Calculated properties

[PBEsol on HSE06 geometries] B4 zinc oxide, Ga-on-Zn substitution paired with a Zn vacancy, charge +1, spin 1, about Cs symmetry, nucleus: Zn with 4 O at 1.93 to 2.01 Å, 2.01 Å from the atom with the most spin, mean of 2 alike (remark: the isotropic part lacks core polarization): isotropic hyperfine coupling constant of ⁶⁷Zn = -7.44 MHz, ⁶⁷Zn anisotropic hyperfine constant b (A∥ = a + 2b) = 1.10 MHz